{"formula": "hexagonal gallium nitride", "case": "Bi(Ga) defect, charge state +2, free-carrier scattering neglected, defect concentration 1 × 10²⁰ cm⁻³, directionally averaged", "xc": "PBEsol (partly with r2SCAN force constants) + T-matrix and Boltzmann transport", "remark": "the same calculation in r2SCAN missed its lab check on dopants that give free carriers; the defect's scattering is probably a little low; from a small supercell, whose images affect the defect strongly", "lattice thermal conductivity at 300 K (free paths limited by boundaries to 20 nm) [W/(m K)]": 15.2, "lattice thermal conductivity at 300 K (free paths limited by boundaries to 100 nm) [W/(m K)]": 31.0, "lattice thermal conductivity at 300 K (free paths limited by boundaries to 1000 nm) [W/(m K)]": 51.5}
{"formula": "diamond cubic Si", "sg": "Fd-3m", "case": "interstitial N, charge -1, no free-carrier scattering, 1e20 defects/cm³", "xc": "r2SCAN + T-matrix and Boltzmann transport", "remark": "this method missed its lab check on dopants that give free carriers; rough, as an atom is too loosely held to be harmonic; its structure depends on the supercell's size", "lattice thermal conductivity at 300 K (with only the defect's force-constant change, as if it had no mass) [W/(m K)]": 107}
{"formula": "hexagonal indium nitride", "case": "nitrogen vacancies, charge state +1, free-carrier scattering neglected, defect concentration 1 × 10²⁰ cm⁻³, directionally averaged", "xc": "HSE06 (partly with r2SCAN force constants) + T-matrix and Boltzmann transport", "remark": "the same calculation in r2SCAN missed its lab check on dopants that give free carriers; the defect's scattering is probably a little low; a lower structure may have been missed; this charge state may not be the stable one", "lattice thermal conductivity at 300 K (free paths limited by boundaries to 20 nm) [W/(m K)]": 9.60, "lattice thermal conductivity at 300 K (free paths limited by boundaries to 100 nm) [W/(m K)]": 17.9, "lattice thermal conductivity at 300 K (free paths limited by boundaries to 1000 nm) [W/(m K)]": 27.4}
{"formula": "rock-salt magnesium oxide", "case": "Na(i) defect, charge state +1, free-carrier scattering neglected", "xc": "HSE06 (partly with r2SCAN force constants) + T-matrix and Boltzmann transport", "remark": "the same calculation in r2SCAN missed its lab check on dopants that give free carriers; the defect's scattering is probably a little low; may not be converged in the phonon mesh", "lattice thermal conductivity at 300 K (1e17 defects/cm³) [W/(m K)]": 54.8, "lattice thermal conductivity at 300 K (1e18 defects/cm³) [W/(m K)]": 54.1, "lattice thermal conductivity at 300 K (1e19 defects/cm³) [W/(m K)]": 49.9, "lattice thermal conductivity at 300 K (1e20 defects/cm³) [W/(m K)]": 34.9, "lattice thermal conductivity at 300 K (1e21 defects/cm³) [W/(m K)]": 15.6}
{"formula": "bixbyite indium oxide", "sg": "Ia-3, cubic", "case": "Sc(In) defect, In(C2) site, q = +2, without phonon-carrier scattering, n_def = 1e20 cm⁻³", "xc": "PBEsol (partly with r2SCAN force constants) + T-matrix and Boltzmann transport", "remark": "the same calculation in r2SCAN missed its lab check on dopants that give free carriers; the defect's scattering is probably a little low", "lattice thermal conductivity at 300 K (free paths limited by boundaries to 20 nm) [W/(m K)]": 3.23, "lattice thermal conductivity at 300 K (free paths limited by boundaries to 100 nm) [W/(m K)]": 5.28, "lattice thermal conductivity at 300 K (free paths limited by boundaries to 1000 nm) [W/(m K)]": 8.88}
{"formula": "rutile tin dioxide", "case": "Cr(Sn) defect, neutral charge state, spin moment 2 μ_B, defect density 1×10²⁰ cm⁻³, orientationally averaged", "xc": "HSE06 (partly with r2SCAN force constants) + T-matrix and Boltzmann transport", "remark": "the same calculation in r2SCAN missed its lab check; leaves out scattering by the defect's spin or reorientation", "lattice thermal conductivity at 300 K (with only the defect's mass change) [W/(m K)]": 43.0, "lattice thermal conductivity at 300 K (with only the defect's force-constant change) [W/(m K)]": 41.9}
{"formula": "4H-silicon carbide", "case": "La(C) defect, 4H, h-site C, charge +2, 1 unpaired electron, La off-site, no free-carrier scattering, 1×10²⁰ cm⁻³, direction-averaged", "xc": "r2SCAN + T-matrix and Boltzmann transport", "remark": "this method missed its lab check on dopants that give free carriers; the defect's scattering is probably a little low; leaves out scattering by the defect's spin or reorientation", "lattice thermal conductivity at 300 K (with only the defect's force-constant change) [W/(m K)]": 191}
{"formula": "wurtzite AlN", "sg": "P63mc", "case": "Ag on Al's site, charge +1, 3 unpaired electrons, no free-carrier scattering, 1e20 defects/cm³, averaged over directions", "xc": "r2SCAN + T-matrix and Boltzmann transport", "remark": "this method missed its lab check on dopants that give free carriers; the defect's scattering is probably a little low; leaves out scattering by the defect's spin or reorientation", "lattice thermal conductivity at 300 K (free paths limited by boundaries to 20 nm) [W/(m K)]": 27.8, "lattice thermal conductivity at 300 K (free paths limited by boundaries to 100 nm) [W/(m K)]": 55.0, "lattice thermal conductivity at 300 K (free paths limited by boundaries to 1000 nm) [W/(m K)]": 82.2}
{"formula": "β-Si3N4", "sg": "P63/m", "case": "Al on Si's site, neutral, 1 unpaired electron, averaged over directions", "xc": "HSE06 (partly with r2SCAN force constants) + T-matrix and Boltzmann transport", "remark": "the same calculation in r2SCAN missed its lab check; leaves out scattering by the defect's spin or reorientation; this method makes the pure crystal's conductivity far too high", "lattice thermal conductivity at 300 K (1e17 defects/cm³) [W/(m K)]": 204, "lattice thermal conductivity at 300 K (1e18 defects/cm³) [W/(m K)]": 202, "lattice thermal conductivity at 300 K (1e19 defects/cm³) [W/(m K)]": 186, "lattice thermal conductivity at 300 K (1e20 defects/cm³) [W/(m K)]": 122, "lattice thermal conductivity at 300 K (1e21 defects/cm³) [W/(m K)]": 50.8}
{"formula": "monoclinic hafnium oxide", "case": "Fe(Hf) defect, charge state -2, 4 unpaired electrons, free-carrier scattering neglected, defect concentration 1 × 10²⁰ cm⁻³, directionally averaged", "xc": "r2SCAN + T-matrix and Boltzmann transport", "remark": "this method missed its lab check on dopants that give free carriers; the defect's scattering is probably a little low; leaves out scattering by the defect's spin or reorientation; the host's anharmonic force constants fit less well than usual", "lattice thermal conductivity at 300 K (free paths limited by boundaries to 20 nm) [W/(m K)]": 4.85, "lattice thermal conductivity at 300 K (free paths limited by boundaries to 100 nm) [W/(m K)]": 7.28, "lattice thermal conductivity at 300 K (free paths limited by boundaries to 1000 nm) [W/(m K)]": 9.98}
{"formula": "c-boron nitride", "case": "Al(i) defect, q = +1, n_def = 1 × 10²⁰ cm⁻³, no scattering by free carriers", "xc": "HSE06 (partly with r2SCAN force constants) + T-matrix and Boltzmann transport", "remark": "the same calculation in r2SCAN missed its lab check on dopants that give free carriers; the defect's scattering is probably a little low; from a small supercell, whose images affect the defect strongly", "lattice thermal conductivity at 300 K (free paths limited by boundaries to 20 nm) [W/(m K)]": 48.1, "lattice thermal conductivity at 300 K (free paths limited by boundaries to 100 nm) [W/(m K)]": 95.8, "lattice thermal conductivity at 300 K (free paths limited by boundaries to 1000 nm) [W/(m K)]": 141}
{"formula": "monoclinic gallium oxide", "case": "Cr(Ga) defect, octahedrally coordinated Ga site, +1 charge state, spin with 2 unpaired electrons, without carrier scattering, 1e20 cm⁻³ defects, averaged over crystal directions", "xc": "HSE06 (partly with r2SCAN force constants) + T-matrix and Boltzmann transport", "remark": "the same calculation in r2SCAN missed its lab check on dopants that give free carriers; leaves out scattering by the defect's spin or reorientation; the change in the bonds probably reaches beyond the atoms calculated", "lattice thermal conductivity at 300 K (with only the defect's mass change) [W/(m K)]": 16.2}